{"compound": "Pt2SnSr2", "space_group": "P-1", "system": "Ca_Sr, substitution level 1/12", "method": "GGA-PBEsol", "N(E) within ~0.4 eV of E_F [states/eV per atom]": 0.476}
{"compound": "NiCuSn2", "space_group": "Pmma", "system": "Li substituting for Ni, 1 in 8", "method": "GGA-PBEsol", "energy of substitution [eV]": 0.1}